Calculated properties

According to r2SCAN+rVV10, one Cl atom interacting with a free-standing 1H-WSe2 monolayer containing one V_Se on its top face (where it lands from above) has a computed electronic bandgap at the Gamma point (periodic sheet, 80 atoms) of 0.15 eV.